DFT results

Calculations on phosphorus at the oxygen position (PO) in O3-LCO (1/14 substitution) with HSEsol yield a theoretical E_gap (HOMO-LUMO) of 1.546 eV, a net spin magnetic moment per cell of 1 μ_B and a highest spin moment of any atom of 0.217 μ_B.

With PBEsol+D3(BJ)-ATM, we obtain for ordered Zn0.5Hg0.5Te [P-4m2, #115] a mean atomic volume of 30.0 A^3/atom.

Calculations on the (100) surface plane of BiLiSeTe [Pmn21, #31] (4.4 Å thick) with r²SCAN yield an E_vac − E_VBM of 5.06 eV.

Calculations on the (11-20) surface of CuPt-ordered GaAlAs2 [R3m] (8.0 Å film) with PBEsol yield an electron affinity (EA) of 4.21 eV.